Formula	Symmetry	Case	Method	Remark	Result
Au2Sc7Te2	Imm2	-	r2SCAN+rVV10	-	average volume per atom 22.8 A^3/atom
AgBO4Zn2	Pmn21	-	r2SCAN+rVV10	-	formation energy per atom -1.68 eV/atom
Ge2Pd5	C2/c	-	the RPA on formation and cohesion (on r2SCAN's orbitals)	-	formation energy in the random phase approximation -0.44 eV/atom; cohesive energy in the random-phase approximation 4.10 eV/atom
B4Ru	Pmmn	-	r2SCAN+rVV10	-	shear modulus of elasticity 210 GPa; Young's modulus of elasticity 505 GPa
AgBaSe3Y	Cmcm	-	HSE	-	calculated smallest direct gap 2.38 eV
ordered W0.75Mo0.25Se2	P-6m2	substitutional tantalum impurity at the molybdenum site (TaMo)	the study of a defect (r2SCAN+rVV10, against HSE06's band edges)	-	energy of formation of the defect with the Fermi energy at the gap centre, in the growth limit that favours it -0.47 eV
N4Sc5	C2/m	-	r²SCAN	-	shear modulus of elasticity 130 GPa; Young's modulus of elasticity 310 GPa
O4PdPr2	Cmce	(111) facet	r²SCAN	about 0.7 eV more on a face of like energy; 4f levels left out	semilocal ionization energy 4.48 eV; E_vac − E_CBM (semilocal DFT) 4.13 eV
O6Y3Zr	R-3	(11-20) facet	r2SCAN+rVV10	-	surface formation energy 1.29 J m-2
A15 Ti3Ir	Pm-3n	(210) surface	r²SCAN	-	work function Φ 4.01 eV
MgS3Zn2	Cmc21	-	r²SCAN	-	average volume per atom 20.6 A^3/atom
Ni7O8	Fm-3m	-	r2SCAN+U	-	maximum on-site magnetic moment 1.66 μ_B; spontaneous magnetization 0.00 T; ferromagnetic stabilization energy relative to the lowest competing magnetic order -107 meV per magnetic atom
BaO12Sr3Ti4	Pmm2	(021) facet	r²SCAN	-	surface formation energy 1.20 J m-2
BiHgSb	C2/m	-	HSE	-	calculated E_gap 0.00 eV
Gd2ZrO5	Cmcm	(023) surface	r²SCAN	-	surface formation energy 1.04 J m-2
PbSnTe2	P4/mmm	-	r2SCAN+rVV10	-	net spin moment 0.00 Bohr magnetons per atom
AuSn3	I-42m	-	r2SCAN+rVV10	-	net spin moment 0.00 Bohr magnetons per atom
AuHg7In32Se24	P1	(110) facet	r2SCAN+rVV10	perhaps lowered by a distortion	surface formation energy 0.48 J m-2
Cu2NdSn2	C2/m	-	r2SCAN+rVV10	4f moments left out	net spin moment 0.00 Bohr magnetons per atom
Ca2O3Zn	Cmc21	-	a fit to the RPA's screening (on r2SCAN's bands)	-	inverse screening length 1.36 Å⁻¹
O6UV2	P-31m	-	r²SCAN	-	calculated E_gap 0.05 eV
AlSnTi6	P-6m2	-	r²SCAN	-	density 5.21 g/cm3; energy above the lowest-energy combination of other phases 21 meV atom⁻¹; atomisation energy per atom 4.67 eV/atom; N(EF) 0.67 per eV per atom
HgTl2Te	R-3m	(10-14) surface	r2SCAN+rVV10	-	E_vac − E_VBM 4.19 eV
PdCdSb	F-43m	(111) surface	RPBE	-	OH adsorption energy (RPBE) 0.32 eV; OOH adsorption energy (RPBE) 3.65 eV; ΔE_OH* − ΔE_OOH* calculated with RPBE -3.331 eV
KPd3Hg2	P6/mmm	(20-21) surface	r²SCAN	-	work function Φ 3.75 eV
ordered Mg0.8Cd0.2Se	P3m1	-	DD-r2SCANH with spin-orbit coupling	-	calculated E_gap 3.27 eV
In11VW12O48	Cmmm	-	r2SCAN+U	-	bulk elastic modulus 216 GPa
pyrochlore Hf2O7Y2	Fd-3m	(111) facet	r²SCAN	may be polar	surface formation energy 1.60 J m-2
K2Mg(CO3)2	R-3m	(0001) surface	band alignment in G0W0 (on r2SCAN's bands)	-	G0W0 ionization potential 5.95 eV; E_vac − E_CBM (G0W0, most stable face) -2.33 eV
AuClCsI2	I4/mmm	-	r2SCAN+rVV10	-	calculated E_gap 0.56 eV
CaIn2O4	Pnma	-	r²SCAN	-	density 6.30 g/cm3; energy above the lowest-energy combination of other phases -23 meV atom⁻¹; atomisation energy per atom 4.87 eV/atom
quaternary Heusler CoFeSiV	-	(110) facet	r²SCAN	-	energy of oxygen adsorption with the regularized-restored SCAN (r²SCAN) functional -1.806 eV